DFT results

* tin dioxide (P4_2/mnm), [001](110) slip, interlayer distance across the slip plane: 0.75 Å: r2SCAN (remark: not checked against measurements) unstable stacking fault energy (relaxed only along the normal) 2191 mJ/m², fraction of the slip at the energy's maximum (relaxed only along the normal) 0.5, greatest restoring stress (relaxed only along the normal) 23.98 GPa
* Ir(111), with a quarter layer of O in fcc hollows (2×2), surface Ir atom (bonded to 9 Ir, and to Cl of the adsorbate; 1.2 Å below the adsorbate-free surface's top heavy atom; one of 2 alike) beside intact adsorbed TaCl5, coverage 0.98 per nm²: PBEsol ΔSCF on r2SCAN+rVV10 geometries (remark: its lab check passed, but had no case like this; at best metastable, as a reacted form is lower; a bond of the surface opens) core-level Ir 4f7/2 binding energy (from the Fermi level, calibrated to one measured line) 60.51 eV, core-level Ir 4f7/2 binding-energy shift (relative to the substrate's own line) -0.29 eV
* clean monoclinic HfO2(-111), ordered monolayer of the sulfonic acid C4H10O3S (R-SO3H → RSO3* + H*, R = butyl, H* on a surface anion), 4.58 molecules/nm², 2 per cell: r2SCAN+rVV10 on rev-vdW-DF2 geometries (remark: not checked against measurements) reaction energy per molecule (from the uncoated surface and the gas, negative if favourable) -2.91 eV
* entrance complex for the In(CH2)(CH3)2 + H2 abstraction channel of the gas-phase H + In(CH3)3 reaction, S = 1/2: ωB97M-V//ωB97X-D3(BJ) (remark: not checked against measurements) enthalpy at 298 K relative to the separated reactants -50.7 kJ/mol
* SnI2 + H⁻ channel of DEA to gaseous SnHI2: B2GP-PLYP-D3(BJ)//ωB97X-D3(BJ) (remark: not checked against measurements) thermochemical threshold energy at 0 K 0.55 eV
* ruthenium aluminide (Pm-3m), unsupported Ø 1.33 nm nanowire with [111] axial orientation, made, 54 atoms per unit cell, composition Al27Ru27: RPBE on rescaled r2SCAN geometries (remark: functionals differ widely on its moments) largest atomic magnetic moment 0.06 μB, lowest atomic magnetic moment (negative if opposed to the largest) 0.00 μB, net sum of the atomic magnetic moments (per 54-atom cell) 0.86 μB
* diamond cubic silicon (Fd-3m), helium interstitial migration, path: the lowest for long-range travel, charge 0: HSE06 (remark: the same calculation in r2SCAN missed its lab check) migration volume (positive if pressure raises the barrier) 1.9 Å³, slope of the migration barrier with tensile biaxial strain in the (001) plane -15 meV/%, slope of the migration barrier with tensile strain under uniaxial stress along [110] (minimum over orientations) -28 meV/%, slope of the migration barrier with tensile strain under uniaxial stress along [110] (maximum over orientations) 15 meV/%
* tungsten (Im-3m), suspended (110)-oriented film, 2.92 nm in thickness,, number of atomic layers: 13, T: 300 K, transport axis: [1-1-1]: PBEsol on rescaled r2SCAN geometries (remark: not checked against measurements) ballistic conductance per width 38.3 G₀/nm, ballistic conductance per cross-sectional area 1.02 ×10¹⁵ S/m², ratio to the bulk's ballistic conductance per area 1.07, ratio to the bulk's conductivity (at the same constant relaxation time) 0.926